First-principles data

Formula  Symmetry  Theory  Magnetic moment per atom [μB per atom]
K3AsS3  P213  HSE06  0.0
MgRh2Sn  Fm-3m  r²SCAN  0.0
OSc6Zr2  P-3m1  r²SCAN  0.0
GeNa2S3  P21/c  r²SCAN  0.0